First-principles data

zirconium nitride (ZrN) (#189), +1.2% (0001) biaxial strain
functional: HSE06
remark: without LO-TO splitting
maximum zone-center phonon frequency (no LO-TO splitting): 683 cm^-1

Cr1 F6 Hg1 (#148)
functional: PBEsol
remark: without LO-TO splitting
maximum zone-center phonon frequency (no LO-TO splitting): 585 cm^-1

SbP5 (Cm)
functional: rev-vdW-DF2
remark: without LO-TO splitting
maximum zone-center phonon frequency (no LO-TO splitting): 428 cm^-1

As1 Ba1 Hg1 Na1 (#216)
functional: PBEsol
remark: without LO-TO splitting
maximum zone-center phonon frequency (no LO-TO splitting): 132 cm^-1

As1 Cd1 N1 Th1 (#166), -1.5% axial strain in the [11-20] direction
functional: r2SCAN
remark: without LO-TO splitting
maximum zone-center phonon frequency (no LO-TO splitting): 532 cm^-1

P1 Pd1 Zn1 (#216)
functional: MACE-MPA-0 (machine-learned potential)
remark: without LO-TO splitting
maximum zone-center phonon frequency (no LO-TO splitting): 201 cm^-1

Ba2V2Se2OF2 (I4/mmm), +1.5% uniaxial strain along [100]
functional: PBEsol
remark: not the ground state; doubtful; without LO-TO splitting
maximum zone-center phonon frequency (no LO-TO splitting): 437 cm^-1

CaSrGaSi (Amm2)
functional: PET-MAD-S 1.6 (machine-learned potential)
remark: without LO-TO splitting
maximum zone-center phonon frequency (no LO-TO splitting): 273 cm^-1

K2AuCuS2 (C2/m)
functional: r2SCAN
remark: without LO-TO splitting
maximum zone-center phonon frequency (no LO-TO splitting): 398 cm^-1

Cu4 Hf1 Zn1 (#216)
functional: PBEsol
remark: without LO-TO splitting
maximum zone-center phonon frequency (no LO-TO splitting): 362 cm^-1

cesium oxide (Cs2O) (#164)
functional: r²SCAN+rVV10
remark: without LO-TO splitting
maximum zone-center phonon frequency (no LO-TO splitting): 294 cm^-1

F6 Ni1 Pd1 (#148), shear strain of +2.25% between the [0001] and [11-20] directions
functional: r2SCAN
remark: without LO-TO splitting
maximum zone-center phonon frequency (no LO-TO splitting): 579 cm^-1

Mg1 Sr1 Zn1 (#129)
functional: PET-OMAD-S (machine-learned potential)
remark: without LO-TO splitting
maximum zone-center phonon frequency (no LO-TO splitting): 226 cm^-1

Rb6 S1 Se1 Te2 (#143)
functional: PBEsol
remark: without LO-TO splitting
maximum zone-center phonon frequency (no LO-TO splitting): 349 cm^-1

Hg1 Rb2 Se4 Si1 (#121)
functional: HISS
remark: without LO-TO splitting
maximum zone-center phonon frequency (no LO-TO splitting): 426 cm^-1

Al3 Pt5 (#65)
functional: PBEsol
remark: without LO-TO splitting
maximum zone-center phonon frequency (no LO-TO splitting): 370 cm^-1